Simulation summary

Q: What does r2SCAN-D4//ωB97X-D3(BJ) give for gaseous SiHCl2Br (name: bromodichlorosilane) (remark: this method's mean absolute error is over its lab check's limit)?
A: The VIE is 10.73 eV.

Q: What does LAK ΔSCF on r2SCAN geometries give for an O atom (neighbours Ga at 1.81 Å (which has 4 O), Zn at 2.01 Å (4 O), In at 2.13 Å (5 O); 2.88 Å from the defect) at an O vacancy (charge 0; the missing O was bonded to 1 In and 2 Ga; nearest metals Ga at 1.5 Å, Ga at 1.7 Å, In at 2.4 Å, In at 3.2 Å and Ga at 3.6 Å) in non-crystalline InGaZnO4 formed by cooling at 3 kelvin per picosecond (remark: not checked against measurements; a learned potential made the glass)?
A: The O 1s XPS binding energy shift vs. the mean over O atoms in the defect-free film is -0.09 eV.